{"formula": "am-SiO2 with a surface concentration of 4.1 Si-CH3 moieties per nm²", "case": "C atom (in a molecule with no bond to the surface; bonded to H and 2 N) of intact adsorbed imidazole, coverage 0.69 per nm²", "xc": "r2SCAN on r2SCAN+rVV10 geometries", "remark": "one small patch, and a learned potential made the glass", "Q_Bader of C (ground state) [e]": 1.10, "net Bader charge of the core-ionized carbon atom, core-hole charge included [e]": -0.22, "adsorbate's uptake of Bader electrons in response to core ionisation (overstates the charge transfer)": 0.08}